Calculated properties

When PuCl3 in P63/m is calculated with r2SCAN (remark: doubtful), the density of states within about 0.2 eV of the Fermi energy is 1.238 states/eV per atom and the near-E_F spin polarization is 100 %.
We ran HSE06 on rhombohedral Co3Al2 intermetallic in R-3m and found that its density of states within about 0.2 eV of the Fermi energy is 0.206 states/eV per atom, its near-E_F spin polarization is 37.67 % and its largest local magnetic moment (spin contribution) is 1.837 μB.
When rhombohedral LiZnSH in R-3m is calculated with PBEsol, the Debye temperature (elastic) is 382.5 K.
When tetragonal magnesium selenate in I-4 (+1.5% biaxial strain in the (001) plane, other dimensions held) is calculated with PBE0+SOC, the calculated electronic band gap is 7.02 eV.
When rhombohedral ordered In1.5Ga0.5S3 in R3 is calculated with PBE0, the calculated E_g^dir is 2.284 eV.
When orthorhombic rubidium potassium aluminum fluoride (RbKAlF5) in Pmmm is calculated with r²SCAN+D3(BJ)-ATM, the low-frequency dielectric constant is 4.9.
When tetragonal hafnium palladium nickel germanide (HfPdNi2Ge2) in P4mm (+1% biaxial strain in the (001) plane) is calculated with r2SCAN, the strain energy is 1.189 meV atom⁻¹ and the average in-plane normal stress (+ tensile, − compressive) is 1.234 GPa.
When monoclinic HfCl2IBr in Pc is calculated with rVV10, the formation enthalpy is -1.75 eV/atom.